First-principles data

Ba4Ge (space group I4/m)
functional: r2SCAN
average DOS within approximately ±0.2 eV of the Fermi level: 0.913 states/eV per atom
G_Hill: 4.95 GPa
Hill Young's modulus E_H: 13.02 GPa
elastic stiffness c11: 12.34 GPa
elastic stiffness c12: 10.16 GPa
elastic stiffness c13: 7.29 GPa